DFT results

Na₆HF₅ [C2/m]; r²SCAN; 1s orbital population per H atom (occupied states): 1.6; normalized first moment of the occupied H 1s projected density of states about the VBM: -0.11 eV; 2p orbital population per F atom (occupied states): 5.8; normalized first moment of the occupied F 2p projected density of states about the VBM: -3.01 eV
TlGdZnSe₃ [Cmcm]; r2SCAN+rVV10; 3d orbital population per Zn atom (occupied states): 10; normalized first moment of the occupied Zn 3d projected density of states about the VBM: -6.74 eV; 4p orbital population per Se atom (occupied states): 4.7; normalized first moment of the occupied Se 4p projected density of states about the VBM: -2.08 eV
V7Co [I4/mmm]; r²SCAN; 3d orbital population per V atom (occupied states): 4.0; centre of gravity of the occupied V 3d states with respect to the Fermi energy: -1.50 eV; 3d orbital population per Co atom (occupied states): 7.8; centre of gravity of the occupied Co 3d states with respect to the Fermi energy: -2.44 eV
AcRePO [P4/nmm]; r²SCAN; 3p orbital population per P atom (occupied states): 3.5; centre of gravity of the occupied P 3p states with respect to the Fermi energy: -4.26 eV; 2p orbital population per O atom (occupied states): 4.5; centre of gravity of the occupied O 2p states with respect to the Fermi energy: -3.50 eV
NaZn₃(H₂AsO₄)(AsO₄)₂ [C2/c]; r²SCAN; 4p orbital population per As atom (occupied states): 1.2; normalized first moment of the occupied As 4p projected density of states about the VBM: -4.95 eV; 2p orbital population per O atom (occupied states): 5.1; normalized first moment of the occupied O 2p projected density of states about the VBM: -2.81 eV
C₈H₅BrCl₃N₃ [P2₁/m]; r2SCAN+rVV10; 2p orbital population per C atom (occupied states): 2.5; normalized first moment of the occupied C 2p projected density of states about the VBM: -5.36 eV; 1s orbital population per H atom (occupied states): 0.7; normalized first moment of the occupied H 1s projected density of states about the VBM: -5.31 eV; 2p orbital population per N atom (occupied states): 3.2; normalized first moment of the occupied N 2p projected density of states about the VBM: -4.63 eV
Ca₃Pt₇Al₂ [R3̄m]; r²SCAN; 5d orbital population per Pt atom (occupied states): 9.1; centre of gravity of the occupied Pt 5d states with respect to the Fermi energy: -3.45 eV; 3p orbital population per Al atom (occupied states): 2.3; centre of gravity of the occupied Al 3p states with respect to the Fermi energy: -4.32 eV
C2H2BrN3Zn [P21/c]; r2SCAN+rVV10; 3d orbital population per Zn atom (occupied states): 10; normalized first moment of the occupied Zn 3d projected density of states about the VBM: -4.87 eV; 2p orbital population per C atom (occupied states): 2.5; normalized first moment of the occupied C 2p projected density of states about the VBM: -5.31 eV; 2p orbital population per N atom (occupied states): 3.7; normalized first moment of the occupied N 2p projected density of states about the VBM: -4.61 eV
Y₂Ni₂Ga [C2/c]; r²SCAN; 4d orbital population per Y atom (occupied states): 2.1; centre of gravity of the occupied Y 4d states with respect to the Fermi energy: -2.22 eV; 3d orbital population per Ni atom (occupied states): 8.9; centre of gravity of the occupied Ni 3d states with respect to the Fermi energy: -2.01 eV; 4s orbital population per Ga atom (occupied states): 1.2; centre of gravity of the occupied Ga 4s states with respect to the Fermi energy: -6.89 eV
IrBrCl₃ [Cc]; r2SCAN+rVV10; 5d orbital population per Ir atom (occupied states): 7.2; centre of gravity of the occupied Ir 5d states with respect to the Fermi energy: -3.22 eV; 4p orbital population per Br atom (occupied states): 5.1; centre of gravity of the occupied Br 4p states with respect to the Fermi energy: -2.31 eV; 3p orbital population per Cl atom (occupied states): 5.2; centre of gravity of the occupied Cl 3p states with respect to the Fermi energy: -3.48 eV
Ba₅Bi₂O₂ [C2/m]; r2SCAN+rVV10; 5p orbital population per Ba atom (occupied states): 5.9; normalized first moment of the occupied Ba 5p projected density of states about the VBM: -13.20 eV; 6s orbital population per Bi atom (occupied states): 1.8; normalized first moment of the occupied Bi 6s projected density of states about the VBM: -9.28 eV; 6p orbital population per Bi atom (occupied states): 4.8; normalized first moment of the occupied Bi 6p projected density of states about the VBM: -0.76 eV
BaCO₃ [C2/c]; r²SCAN; 5p orbital population per Ba atom (occupied states): 6.0; normalized first moment of the occupied Ba 5p projected density of states about the VBM: -10.71 eV; 2p orbital population per C atom (occupied states): 1.4; normalized first moment of the occupied C 2p projected density of states about the VBM: -5.72 eV; 2p orbital population per O atom (occupied states): 4.9; normalized first moment of the occupied O 2p projected density of states about the VBM: -2.94 eV
Ta₄BAs [P4/mcc]; r²SCAN; 4p orbital population per As atom (occupied states): 3.5; centre of gravity of the occupied As 4p states with respect to the Fermi energy: -5.78 eV
Sr2CuZnO2Se2 [P3m1]; r²SCAN; 3d orbital population per Cu atom (occupied states): 9.5; centre of gravity of the occupied Cu 3d states with respect to the Fermi energy: -2.38 eV; 3d orbital population per Zn atom (occupied states): 10; centre of gravity of the occupied Zn 3d states with respect to the Fermi energy: -6.13 eV; 2p orbital population per O atom (occupied states): 5.3; centre of gravity of the occupied O 2p states with respect to the Fermi energy: -2.10 eV
BaNiGe₃ [Cmcm]; r²SCAN; 5p orbital population per Ba atom (occupied states): 5.9; centre of gravity of the occupied Ba 5p states with respect to the Fermi energy: -13.38 eV; 3d orbital population per Ni atom (occupied states): 8.9; centre of gravity of the occupied Ni 3d states with respect to the Fermi energy: -2.08 eV; 4s orbital population per Ge atom (occupied states): 1.6; centre of gravity of the occupied Ge 4s states with respect to the Fermi energy: -8.32 eV
K₃BaAc₂O₆ [C2/m]; r²SCAN; 3p orbital population per K atom (occupied states): 6.0; centre of gravity of the occupied K 3p states with respect to the Fermi energy: -12.65 eV; 5p orbital population per Ba atom (occupied states): 5.9; centre of gravity of the occupied Ba 5p states with respect to the Fermi energy: -10.64 eV; 6d orbital population per Ac atom (occupied states): 1.2; centre of gravity of the occupied Ac 6d states with respect to the Fermi energy: -1.50 eV